DFT results

GaAl₂VO₆ (R3); r²SCAN+U and HSE06; highest polar longitudinal optical phonon frequency 815 cm-1
alpha-BaV₂(P₂O₇)₂; r²SCAN+U and HSE06; highest polar longitudinal optical phonon frequency 1242 cm-1
LiCuO (I4/mmm); r2SCAN meta-GGA; highest polar longitudinal optical phonon frequency 654 cm-1
Sr₂PdHfO₆ (P2₁/c); r2SCAN meta-GGA; highest polar longitudinal optical phonon frequency 736 cm-1
Rb2CoCl4 (Pnma); r²SCAN+U+rVV10 and HSE06; highest polar longitudinal optical phonon frequency 347 cm-1
Sr₅Ti₅O₁₃ (P1̄); PBEsol+U; highest polar longitudinal optical phonon frequency 745 cm-1
Ca₂TaN₃ (Cmc2₁); r2SCAN meta-GGA; highest polar longitudinal optical phonon frequency 854 cm-1
NaPb₂IO₆ (P2₁/c); r2SCAN meta-GGA; highest polar longitudinal optical phonon frequency 706 cm-1
alpha-CrPO₄; r²SCAN+U and HSE06; highest polar longitudinal optical phonon frequency 1295 cm-1
Mg₁₄ZnNiO₁₆ (P4/mmm); r²SCAN+U and HSE06; highest polar longitudinal optical phonon frequency 707 cm-1
Ca2MgAsP (Cmc21); r2SCAN meta-GGA; highest polar longitudinal optical phonon frequency 389 cm-1
RuP3O9 (P-1); r²SCAN and HSE06; highest polar longitudinal optical phonon frequency 1285 cm-1
InO (I4/mmm); r2SCAN meta-GGA; highest polar longitudinal optical phonon frequency 523 cm-1
Mg₂GeSe₄ (Pnma); r2SCAN meta-GGA; highest polar longitudinal optical phonon frequency 320 cm-1
Ba₂Mg₂CuP₃ (P6₃/mmc); r2SCAN meta-GGA; highest polar longitudinal optical phonon frequency 368 cm-1
tetragonal TlInSe2 (I4/mcm); r²SCAN and r²SCAN+rVV10; highest polar longitudinal optical phonon frequency 219 cm-1
MnCrV₄O₁₂ (P1); PBEsol+U; highest polar longitudinal optical phonon frequency 968 cm-1
Ag2MnSnS4 (Pmn21); r²SCAN and PBEsol+U; highest polar longitudinal optical phonon frequency 360 cm-1
Gd₂O₂Se (P3̄m1); r²SCAN and HSE06; highest polar longitudinal optical phonon frequency 551 cm-1
RbBrO₄ (Pnma); r2SCAN meta-GGA; highest polar longitudinal optical phonon frequency 931 cm-1
CuGaSnSe₄ (I4̄); r²SCAN and r²SCAN+rVV10; highest polar longitudinal optical phonon frequency 258 cm-1
CuMg₂V₂O₈ (P2₁/c); r²SCAN and HSE06; highest polar longitudinal optical phonon frequency 982 cm-1
Sr₅Ge₂N₆ (C2/c); r2SCAN meta-GGA; highest polar longitudinal optical phonon frequency 757 cm-1
Zr₂FeNiSb₂ (R3m); r2SCAN meta-GGA; highest polar longitudinal optical phonon frequency 302 cm-1